With a mean-field microkinetic model on RPBE//rev-vdW-DF2 (worse than guessing on published processes), we obtain for plasma-free ALD of iridium on (111)-oriented iridium using ethylcyclopentadienyl iridium dicarbonyl and then CH3CH(CH3)OH (doses: 10 Pa for 2 s then 100 Pa for 10 s, with 5 s purges) (remark: this model missed its lab check; the precursor already loosens a ligand as it lands; the model has no sink for the precursor's carbon, so any that stays limits growth; unlimited, CVD-like growth from an endless supply of gas, with solid C favoured) a net Ir deposition per ALD cycle at 300 °C of 0.24 atoms/nm² and a net Ir deposition per ALD cycle at 400 °C of 4.7 atoms/nm². Calculations on thermal ALD of IrSi on Si-terminated IrSi(011) (axes b < a < c) from IrCp(CO)2, then SiCl4, then H2 (doses: 10 Pa for 2 s then 100 Pa for 10 s then 100 Pa for 10 s, with 5 s purges) with a mean-field microkinetic model on r²SCAN+rVV10//rev-vdW-DF2 (worse than guessing on published processes) (remark: this model missed its lab check; growth from the precursor alone may be false; the precursor already loosens a ligand as it lands; the model has no sink for the precursor's carbon, so any that stays limits growth; self-limited growth, off the film's composition) yield a net Ir deposition per ALD cycle at 400 °C of 4.0 atoms/nm² and a net Si deposition per ALD cycle at 400 °C of 0.73 atoms/nm².